Computed values

We ran r2SCAN meta-GGA on the magnesium lanthanum niobium oxide Mg2LaNbO6 in R3 (remark: without LO-TO splitting) and found that its highest zone-center phonon is 708 cm-1.
When TiGe in Cmcm is calculated with DFT (PBEsol) (remark: without LO-TO splitting), the highest zone-center phonon is 304 cm-1.
We ran r2SCAN meta-GGA on ZnCd3S2Te2 in Fmm2 (remark: without LO-TO splitting) and found that its highest zone-center phonon is 266 cm-1.
When MgCd2PbSSe3 in Pm is calculated with PET-OMAD-S (machine-learned potential) (remark: without LO-TO splitting), the highest zone-center phonon is 353 cm-1.
We ran r2SCAN meta-GGA on PbCd4SeTe4 in R3m (remark: without LO-TO splitting) and found that its highest zone-center phonon is 171 cm-1.
When the iron gallium silicide FeGa2Si in P63/mmc (-1.2% biaxial strain in the (0001) plane) is calculated with DFT (PBEsol) (remark: without LO-TO splitting), the highest zone-center phonon is 401 cm-1.
When the cesium aluminum chloride Cs2AlCl5 in P4/mmm is calculated with HSE06 hybrid DFT (remark: without LO-TO splitting), the highest zone-center phonon is 383 cm-1.
We ran DFT (PBEsol) on ordered SrGaAlTe0.5S3.5 in Cm (+1.2% uniaxial strain along [100]) (remark: without LO-TO splitting) and found that its highest zone-center phonon is 457 cm-1.
When PtNO2F6 in Cmmm (at 1 GPa) is calculated with rVV10 (remark: without LO-TO splitting), the highest zone-center phonon is 2314 cm-1.
When rutile VO2 (at 5 GPa) is calculated with HSE12s (remark: without LO-TO splitting), the highest zone-center phonon is 870 cm-1. In the lab, VO2 (low-temperature phase, P21/c) at ambient pressure shows a highest zone-centre phonon of 710 cm⁻¹ (infrared-active, E perpendicular to a_m, infrared spectroscopy).
When Ca3S2Te in P-3m1 is calculated with PET-OMat-S (machine-learned potential) (remark: without LO-TO splitting), the highest zone-center phonon is 283 cm-1.
We ran vdW-DF-cx on the magnesium zinc fluoride MgZn2F6 in P-31m (remark: without LO-TO splitting) and found that its highest zone-center phonon is 475 cm-1.